{"compound": "Zr₅FeSn₃", "space_group": "P6₃/mcm", "method": "r2SCAN with spin–orbit coupling", "orbital moments (spins along c, Fe) [μB]": 0.043, "orbital moments (spins along a, Fe) [μB]": 0.044}